DFT results

- LiSrPuTe3 [P21/m]: r²SCAN+rVV10 ΔHf -1.52 eV/atom
- In4Sn4Sr3 [Immm, #71]: DFT (r2SCAN) ΔHf -0.46 eV/atom